Simulation summary

We ran r2SCAN on Li$_4$Bi$_2$O$_5$ in No. 63 and found that its conduction-band density of states effective mass is 1.80 mₑ, its electron effective mass in the lightest direction is 0.17 mₑ, its electron effective mass in the heaviest direction is 45.71 mₑ, its energy separation to the next conduction band at the CBM is 0.05 eV, its m*$_{DOS}$,h is 5.85 mₑ and its effective hole mass m$_h$* along the direction of smallest mass is 3.79 mₑ.
When Ca$_2$PbI$_6$ in No. 166 is calculated with r2SCAN, the conduction-band density of states effective mass is 0.65 mₑ, the electron effective mass in the lightest direction is 0.31 mₑ, the energy separation to the next conduction band at the CBM is 0.77 eV, the m*$_{DOS}$,h is 5.10 mₑ, the effective hole mass m$_h$* along the direction of smallest mass is 2.31 mₑ and the highest hole effective mass in any crystal direction is 4.34 mₑ.
When Cu$_2$Ga$_3$Se$_4$Br$_3$ in No. 6 is calculated with r2SCAN+D4, the conduction-band density of states effective mass is 0.27 mₑ, the closest approach in energy of the next band to the lowest conduction band in the vicinity of the CBM is 0.28 eV, the electron effective mass in the lightest direction is 0.16 mₑ, the electron effective mass in the heaviest direction is 0.63 mₑ, the energy separation to the next conduction band at the CBM is 0.40 eV and the m*$_{DOS}$,h is 1.72 mₑ.
When cassiterite (SnO$_2$) is calculated with r2SCAN+rVV10, the conduction-band density of states effective mass is 0.22 mₑ, the electron effective mass in the lightest direction is 0.20 mₑ, the electron effective mass in the heaviest direction is 0.24 mₑ, the energy separation to the next conduction band at the CBM is 5.00 eV, the m*$_{DOS}$,h is 1.50 mₑ and the effective hole mass m$_h$* along the direction of smallest mass is 1.44 mₑ. As measured, it has an electron mass of 0.3 m_e (density-of-states).
When ZnGeO$_3$ ilmenite is calculated with r2SCAN, the conduction-band density of states effective mass is 0.26 mₑ, the electron effective mass in the lightest direction is 0.26 mₑ, the electron effective mass in the heaviest direction is 0.27 mₑ, the energy separation to the next conduction band at the CBM is 3.75 eV, the m*$_{DOS}$,h is 10.90 mₑ and the effective hole mass m$_h$* along the direction of smallest mass is 1.82 mₑ.
When beta-Cu$_2$HgI$_4$ in No. 121 is calculated with r2SCAN+rVV10, the conduction-band density of states effective mass is 0.25 mₑ, the electron effective mass in the lightest direction is 0.24 mₑ, the electron effective mass in the heaviest direction is 0.40 mₑ, the energy separation to the next conduction band at the CBM is 2.10 eV, the m*$_{DOS}$,h is 2.60 mₑ and the effective hole mass m$_h$* along the direction of smallest mass is 0.99 mₑ.
When β-GaS in P63/mmc is calculated with r2SCAN+D4, the conduction-band density of states effective mass is 1.72 mₑ, the closest approach in energy of the next band to the lowest conduction band in the vicinity of the CBM is 0.22 eV, the electron effective mass in the lightest direction is 0.48 mₑ, the electron effective mass in the heaviest direction is 0.71 mₑ, the energy separation to the next conduction band at the CBM is 0.28 eV and the m*$_{DOS}$,h is 1.19 mₑ.
When ThNCl in No. 129 is calculated with r2SCAN+rVV10, the conduction-band density of states effective mass is 0.68 mₑ, the electron effective mass in the lightest direction is 0.60 mₑ, the electron effective mass in the heaviest direction is 0.94 mₑ, the energy separation to the next conduction band at the CBM is 1.21 eV, the m*$_{DOS}$,h is 5.93 mₑ and the effective hole mass m$_h$* along the direction of smallest mass is 0.80 mₑ.
When NaBiS$_2$ in No. 141 is calculated with r2SCAN+rVV10, the conduction-band density of states effective mass is 1.75 mₑ, the electron effective mass in the lightest direction is 0.12 mₑ, the electron effective mass in the heaviest direction is 2.14 mₑ, the energy separation to the next conduction band at the CBM is 0.15 eV, the m*$_{DOS}$,h is 0.65 mₑ and the effective hole mass m$_h$* along the direction of smallest mass is 0.11 mₑ.
We ran r2SCAN on CaGa$_2$S$_4$ in No. 66 and found that its conduction-band density of states effective mass is 0.60 mₑ, its electron effective mass in the lightest direction is 0.36 mₑ, its electron effective mass in the heaviest direction is 0.82 mₑ, its energy separation to the next conduction band at the CBM is 1.06 eV, its m*$_{DOS}$,h is 1.89 mₑ and its effective hole mass m$_h$* along the direction of smallest mass is 0.51 mₑ.
We ran r2SCAN+D4 on AgAsS in No. 62 and found that its conduction-band density of states effective mass is 0.67 mₑ, its closest approach in energy of the next band to the lowest conduction band in the vicinity of the CBM is 0.15 eV, its electron effective mass in the lightest direction is 0.12 mₑ, its electron effective mass in the heaviest direction is 1.10 mₑ, its energy separation to the next conduction band at the CBM is 0.37 eV and its m*$_{DOS}$,h is 0.41 mₑ.
We ran r2SCAN on beta-SnSe and found that its conduction-band density of states effective mass is 0.54 mₑ, its electron effective mass in the lightest direction is 0.07 mₑ, its electron effective mass in the heaviest direction is 1.98 mₑ, its energy separation to the next conduction band at the CBM is 3.25 eV, its m*$_{DOS}$,h is 0.23 mₑ and its effective hole mass m$_h$* along the direction of smallest mass is 0.07 mₑ. When SnSe (orthorhombic, distorted NaCl, Pnma) is measured, the hole mass is 0.15 m_e.
We ran r2SCAN on Lu$_2$FeN$_3$ in No. 71 and found that its conduction-band density of states effective mass is 0.94 mₑ, its electron effective mass in the lightest direction is 0.26 mₑ, its electron effective mass in the heaviest direction is 0.89 mₑ, its energy separation to the next conduction band at the CBM is 0.77 eV, its m*$_{DOS}$,h is 1.22 mₑ and its effective hole mass m$_h$* along the direction of smallest mass is 0.61 mₑ.
When Hg$_4$As$_2$BrCl in No. 51 is calculated with r2SCAN+rVV10, the conduction-band density of states effective mass is 0.13 mₑ, the electron effective mass in the lightest direction is 0.05 mₑ, the electron effective mass in the heaviest direction is 0.23 mₑ, the energy separation to the next conduction band at the CBM is 1.13 eV, the m*$_{DOS}$,h is 1.97 mₑ and the effective hole mass m$_h$* along the direction of smallest mass is 0.17 mₑ.
We ran r2SCAN+rVV10 on Cd$_7$Te$_6$Br$_2$ in No. 115 and found that its conduction-band density of states effective mass is 0.12 mₑ, its electron effective mass in the lightest direction is 0.12 mₑ, its electron effective mass in the heaviest direction is 0.13 mₑ, its energy separation to the next conduction band at the CBM is 1.12 eV, its m*$_{DOS}$,h is 1.87 mₑ and its effective hole mass m$_h$* along the direction of smallest mass is 0.51 mₑ.
When Ga2Se3 in R3m is calculated with r2SCAN+rVV10, the conduction-band density of states effective mass is 0.79 mₑ, the electron effective mass in the lightest direction is 0.31 mₑ, the electron effective mass in the heaviest direction is 0.42 mₑ, the energy separation to the next conduction band at the CBM is 1.07 eV, the m*$_{DOS}$,h is 4.01 mₑ and the effective hole mass m$_h$* along the direction of smallest mass is 0.43 mₑ.
We ran r2SCAN+rVV10 on KMn$_2$AsSe in No. 107 and found that its conduction-band density of states effective mass is 2.17 mₑ, its electron effective mass in the lightest direction is 1.37 mₑ, its electron effective mass in the heaviest direction is 1.49 mₑ, its energy separation to the next conduction band at the CBM is 0.27 eV, its m*$_{DOS}$,h is 1.63 mₑ and its effective hole mass m$_h$* along the direction of smallest mass is 0.31 mₑ.
We ran r2SCAN+rVV10 on Ac$_2$O$_2$Te in No. 139 and found that its conduction-band density of states effective mass is 0.48 mₑ, its electron effective mass in the lightest direction is 0.34 mₑ, its electron effective mass in the heaviest direction is 1.17 mₑ, its energy separation to the next conduction band at the CBM is 0.40 eV, its m*$_{DOS}$,h is 4.05 mₑ and its effective hole mass m$_h$* along the direction of smallest mass is 0.44 mₑ.
When LiBiO$_2$ in No. 49 is calculated with r2SCAN, the conduction-band density of states effective mass is 0.70 mₑ, the electron effective mass in the lightest direction is 0.18 mₑ, the electron effective mass in the heaviest direction is 1.95 mₑ, the energy separation to the next conduction band at the CBM is 0.20 eV, the m*$_{DOS}$,h is 2.38 mₑ and the effective hole mass m$_h$* along the direction of smallest mass is 0.47 mₑ.
We ran r2SCAN+rVV10 on Rb$_2$TlInBr$_6$ in No. 225 and found that its conduction-band density of states effective mass is 0.77 mₑ, its electron effective mass in the lightest direction is 0.31 mₑ, its electron effective mass in the heaviest direction is 0.31 mₑ, its energy separation to the next conduction band at the CBM is 3.07 eV, its m*$_{DOS}$,h is 2.01 mₑ and its effective hole mass m$_h$* along the direction of smallest mass is 0.58 mₑ.
When CsCuTe in No. 194 is calculated with r2SCAN+rVV10, the conduction-band density of states effective mass is 0.94 mₑ, the electron effective mass in the lightest direction is 0.44 mₑ, the electron effective mass in the heaviest direction is 0.48 mₑ, the energy separation to the next conduction band at the CBM is 0.55 eV, the m*$_{DOS}$,h is 1.18 mₑ and the effective hole mass m$_h$* along the direction of smallest mass is 0.29 mₑ.
We ran r2SCAN on TlFeSe$_2$ in No. 12 and found that its conduction-band density of states effective mass is 6.59 mₑ, its electron effective mass in the lightest direction is 3.25 mₑ, its electron effective mass in the heaviest direction is 7.04 mₑ, its energy separation to the next conduction band at the CBM is 0.07 eV, its m*$_{DOS}$,h is 2.44 mₑ and its effective hole mass m$_h$* along the direction of smallest mass is 0.93 mₑ.
When CaAl$_2$SiO$_6$ in No. 14 is calculated with r2SCAN, the conduction-band density of states effective mass is 0.45 mₑ, the electron effective mass in the lightest direction is 0.42 mₑ, the electron effective mass in the heaviest direction is 0.49 mₑ, the energy separation to the next conduction band at the CBM is 1.57 eV, the m*$_{DOS}$,h is 10.44 mₑ and the effective hole mass m$_h$* along the direction of smallest mass is 3.59 mₑ.
When LiAl$_7$Si$_2$N$_{10}$ in No. 4 is calculated with r2SCAN, the conduction-band density of states effective mass is 0.35 mₑ, the electron effective mass in the lightest direction is 0.35 mₑ, the electron effective mass in the heaviest direction is 0.38 mₑ, the energy separation to the next conduction band at the CBM is 1.12 eV, the m*$_{DOS}$,h is 5.97 mₑ and the effective hole mass m$_h$* along the direction of smallest mass is 1.70 mₑ.